Computed values

v2-sregTM gives a sheet of MoReS3Se (P2/m) (2 layers) a density of states within about 0.2 eV of the Fermi level of 0.518 states/eV per atom.
r2SCAN predicts that the (10-10) surface plane of trigonal Ti5Ni7 (#164) (12.4 Å film) has a density of states within about 0.2 eV of the Fermi level of 1.183 states/eV per atom.
HSE06 gives tetragonal Ba2SrGa (#123) a density of states within about 0.2 eV of the Fermi level of 0.610 states/eV per atom and a mean Fermi velocity of 4.032 10⁵ m/s.
HSE06 gives a (010) slab of La5FeAg2 (about 12 Å thick (on the ordered crystal's own axes), with Ce for the outermost La) a density of states within about 0.2 eV of the Fermi level of 0.789 states/eV per atom.